## amorphous phase of In-Ga-Zn-O with 3:2:1 cation stoichiometry, O atom (neighbours In at 2.16 Å (which has 5 O), In at 2.17 Å (6 O), In at 2.28 Å (4 O), In at 2.59 Å (5 O); 3.4 Å from the defect) at an O vacancy (charge 0; the missing O was bonded to 2 In and 2 Ga; nearest metals In at 2.1 Å, In at 2.1 Å, Ga at 2.1 Å, Ga at 2.4 Å and In at 3.5 Å), smeared by 1 eV, energy axis anchored to the peak position measured for ZnO
r2SCAN with a full core hole results
remark: not checked against measurements; a learned potential made the glass
O K-edge absorption intensity at the top of peak 1 of 3 (as a cross section): 0.69 Mb
X-ray absorption cross-section σ at the 2nd of 3 O K-edge peaks: 0.97 Mb
σ<sub>peak</sub> (O K-edge XAS, peak 3 of 3): 0.35 Mb